Computed values

formula	symmetry	case	functional	calculated maximum bandgap in the neighbourhood of the Fermi energy [eV]	calculated occupied-unoccupied gap [eV]	total spin magnetic moment of the cell [μ_B]	largest atomic spin magnetic moment [μ_B]
CuAu-ordered GaAlN2	P-4m2	neutral Ga vacancy, 32-atom cell	HSE06@PBE	2.112	1.039	3	0.224